Computed values

| compound | space group | case | theory | E$_{vac}$ − E$_{VBM}$ [eV] |
|---|---|---|---|---|
| orthorhombic MgZn$_4$S$_4$Se | Imm2 | (100) surface, 7.7 Å film | r²SCAN | 6.2 |
| monoclinic Ga$_6$P$_5$Sb | Cm | (010) surface, 5.9 Å film | HSE | 5.1 |